r2SCAN+D4 run on W12Po2Se11S11 (Cm) finished: theoretical bandgap energy = 0.67 eV